Calculated properties

Crystal & Symmetry & Functional & Average energy of a set of vacancies [eV] \\
\hline
Pd₃Ge₂ & No. 63 & r²SCAN & 0.80 \\
ordered Hf₀.₂₅Zr₀.₇₅ & No. 194 & r²SCAN & 2.20 \\